Formula & Case & Functional & Remark & Segregation energy from the same defect in bulk CuAl2 (negative if bound) [eV] \\
\hline
diffusion of the Cu vacancy along the Σ5 (310)[001] symmetric tilt grain boundary in θ-CuAl2 & - & DFT (PBEsol) & not checked against measurements & -0.26 \\
diffusion of the pair of substitutional Cl and a vacancy on Al sites along the coincidence interface of Al-terminated θ-CuAl2(001) with O-terminated α-quartz SiO2(0001) & lattices matched 3:5 by surface cells, in-plane rotation 15°, SiO$_{2}$ lattice strained to fit by 3.5% and -0.4% & RPBE & the same calculation in r2SCAN missed its lab check; an idealized interface & -3.42 \\